First-principles data

Compound  System  Theory  Remark  Result
amorphous Ga-Zn oxide (Ga:Zn = 2:1)  O atom (of a hydroxyl; neighbours Zn at 2.03 Å (which has 4 O), Ga at 2.04 Å (5 O), Zn at 2.15 Å (4 O); H at 0.970 Å; 0.97 Å from the defect) at interstitial H (charge -1; as a hydroxyl; nearest metals Ga at 2.4 Å, Zn at 2.4 Å, Zn at 2.5 Å, Ga at 3.0 Å and Ga at 3.4 Å)  HSE06 on r²SCAN geometries  such values missed their lab check; a learned potential made the glass; metals trap two of the electrons; includes a lasting rearrangement of the glass  quadrupole coupling C_Q of ¹⁷O -5.58 MHz; field-gradient asymmetry η 0.61
indium gallium oxide (amorphous, 1 In per 1 Ga)  O atom (bonded to 1 In and 2 Ga; 3.89 Å from the defect) at interstitial H (charge -1; as H on metal; nearest metals In at 1.8 Å, In at 2.2 Å, In at 2.5 Å, Ga at 3.0 Å and Ga at 3.2 Å)  DFT-r2SCAN  such values missed their lab check; a learned potential made the glass; usually not the lowest form at this charge  quadrupole coupling C_Q of ¹⁷O 5.90 MHz; field-gradient asymmetry η 0.41
indium zinc oxide (amorphous, 5 In per 1 Zn)  O atom (bonded to 4 In at 2.04 to 2.30 Å), pristine structure from quench run 6  LAK on r²SCAN geometries  such values missed their lab check; a learned potential made the glass  quadrupole coupling C_Q of ¹⁷O 2.47 MHz
indium gallium oxide (amorphous, 1 In per 5 Ga)  O atom (bonded to 3 Ga; 1.54 Å from the defect) at interstitial H (charge -1; as a hydroxyl; nearest metals Ga at 2.5 Å, Ga at 2.5 Å, Ga at 2.6 Å, Ga at 2.6 Å and Ga at 2.9 Å)  DFT-r2SCAN  such values missed their lab check; a learned potential made the glass; metals trap two of the electrons, and in HSE06 such forms are almost never as stable as charge +1; includes a lasting rearrangement of the glass  quadrupole coupling C_Q of ¹⁷O 3.25 MHz; field-gradient asymmetry η 0.53
indium gallium oxide (amorphous, 1 In per 2 Ga)  O atom (bonded to 2 In and 1 Ga; 3.46 Å from the defect) at interstitial H (charge +1; as a hydroxyl; nearest metals Ga at 2.3 Å, Ga at 2.7 Å, In at 2.7 Å, Ga at 2.8 Å and Ga at 2.9 Å)  LAK on r²SCAN geometries  such values missed their lab check; a learned potential made the glass; includes a lasting rearrangement of the glass  quadrupole coupling C_Q of ¹⁷O 5.89 MHz
In-Ga-Zn oxide (amorphous, 2:3:1 metal atomic ratio)  O atom (bonded to 3 Ga; 3.21 Å from the defect) at interstitial H (charge -1; as H on metal; nearest metals Zn at 1.6 Å, Ga at 1.7 Å, Ga at 3.2 Å, Ga at 3.5 Å and Zn at 3.6 Å)  HSE06 on r²SCAN geometries  such values missed their lab check; a learned potential made the glass; usually not the lowest form at this charge  quadrupole coupling C_Q of ¹⁷O 6.42 MHz
gallium zinc oxide (amorphous, 5 Ga per 1 Zn)  O atom (bonded to 2 Ga and 1 Zn; 3.83 Å from the defect) at an O vacancy (charge 0; the missing O was bonded to 2 Ga and 1 Zn; nearest metals Zn at 1.6 Å, Ga at 1.7 Å, Ga at 1.7 Å, Ga at 3.2 Å and Ga at 3.7 Å)  LAK on r²SCAN geometries  such values missed their lab check; a learned potential made the glass  quadrupole coupling C_Q of ¹⁷O 5.09 MHz
amorphous In-Ga oxide (In:Ga = 2:1)  O atom (bonded to 2 In and 1 Ga at 1.80 to 2.23 Å), defect-free, quenched sample 4  LAK on r²SCAN geometries  such values missed their lab check; a learned potential made the glass  quadrupole coupling C_Q of ¹⁷O -4.74 MHz
indium zinc oxide (amorphous, 1 In per 2 Zn)  O atom (bonded to 2 In and 2 Zn; 3.32 Å from the defect) at interstitial H (charge -1; as H on metal; nearest metals Zn at 1.6 Å, Zn at 1.9 Å, In at 2.2 Å, Zn at 3.0 Å and In at 3.4 Å)  HSE06 on r²SCAN geometries  such values missed their lab check; a learned potential made the glass; usually not the lowest form at this charge  quadrupole coupling C_Q of ¹⁷O -2.03 MHz
In-Ga-Zn oxide (amorphous, 1:4:1 metal atomic ratio)  O atom (bonded to 1 In, 1 Ga and 2 Zn; 3.43 Å from the defect) at an O vacancy holding one H (charge +1; as H on metal; the missing O was bonded to 2 Ga; nearest metals Ga at 1.8 Å, Ga at 2.4 Å, Zn at 2.7 Å, Ga at 2.9 Å and Zn at 3.0 Å)  HSE06 on r²SCAN geometries  such values missed their lab check; a learned potential made the glass  quadrupole coupling C_Q of ¹⁷O -2.06 MHz
indium zinc oxide (amorphous, 2 In per 1 Zn)  O atom (bonded to 2 In and 2 Zn; 2.90 Å from the defect) at an O vacancy with one H 2.8 Å away (charge -1; as H on metal; the missing O was bonded to 3 In; the metals nearest to the vacant site are In at 1.4 Å, Zn at 2.0 Å, Zn at 2.4 Å, In at 2.5 Å and Zn at 3.2 Å)  HSE06 on r²SCAN geometries  such values missed their lab check; a learned potential made the glass; the structure isn't a minimum in HSE06; it may ionize in a larger cell; metals trap two of the electrons, and in HSE06 such forms are almost never as stable as charge +1; the sign means little, as η is near 1  quadrupole coupling C_Q of ¹⁷O 1.91 MHz
In-Ga-Zn oxide (amorphous, 3:2:1 metal atomic ratio)  O atom (bonded to 1 In and 2 Ga at 1.82 to 2.11 Å), pristine structure from quench run 4  LAK on r²SCAN geometries  such values missed their lab check; a learned potential made the glass  quadrupole coupling C_Q of ¹⁷O 3.36 MHz
gallium zinc oxide (amorphous, 1 Ga per 1 Zn)  O atom (bonded to 2 Ga and 1 Zn; 2.28 Å from the defect) at an O vacancy with one H 2.2 Å away (charge -1; as H on metal; the missing O was bonded to 1 Ga and 3 Zn; the metals nearest to the vacant site are Zn at 1.5 Å, Zn at 1.9 Å, Zn at 2.1 Å, Ga at 2.3 Å and Ga at 3.4 Å)  HSE06 on r²SCAN geometries  such values missed their lab check; a learned potential made the glass; the structure isn't a minimum in HSE06; metals trap two of the electrons  quadrupole coupling C_Q of ¹⁷O 4.88 MHz
gallium zinc oxide (amorphous, 1 Ga per 2 Zn)  O atom (bonded to 1 Ga and 2 Zn; 2.99 Å from the defect) at interstitial H (charge -1; as H on metal; nearest metals Ga at 1.6 Å, Ga at 2.4 Å, Zn at 3.0 Å, Zn at 3.2 Å and Zn at 3.3 Å)  HSE06 on r²SCAN geometries  such values missed their lab check; a learned potential made the glass; usually not the lowest form at this charge; includes a lasting rearrangement of the glass  quadrupole coupling C_Q of ¹⁷O 5.21 MHz
amorphous InGaZnO4 of low density (4.75 g/cm³)  O atom (bonded to 1 In, 1 Ga and 1 Zn; 3.79 Å from the defect) at an O vacancy holding one H (charge -1; as H on metal; the missing O was bonded to 2 In, 1 Ga and 1 Zn; nearest metals In at 1.7 Å, Ga at 2.0 Å, In at 2.4 Å, Zn at 2.7 Å and Zn at 3.4 Å)  LAK on r²SCAN geometries  such values missed their lab check; a learned potential made the glass; it may ionize in a larger cell; metals trap two of the electrons, and in HSE06 such forms are almost never as stable as charge +1  quadrupole coupling C_Q of ¹⁷O 4.43 MHz
amorphous In-Ga-Zn oxide (In:Ga:Zn = 2:1:3)  O atom (bonded to 1 In and 2 Zn at 1.88 to 2.06 Å), defect-free, quenched sample 3  LAK on r²SCAN geometries  such values missed their lab check; a learned potential made the glass  quadrupole coupling C_Q of ¹⁷O 4.87 MHz
gallium zinc oxide (amorphous, 1 Ga per 5 Zn)  O atom (bonded to 1 Ga and 3 Zn; 3.11 Å from the defect) at an O vacancy (charge +2; the missing O was bonded to 1 Ga and 3 Zn; nearest metals Zn at 2.3 Å, Zn at 2.4 Å, Zn at 2.5 Å, Ga at 3.1 Å and Zn at 3.4 Å)  LAK on r²SCAN geometries  such values missed their lab check; a learned potential made the glass; includes a lasting rearrangement of the glass  quadrupole coupling C_Q of ¹⁷O 2.08 MHz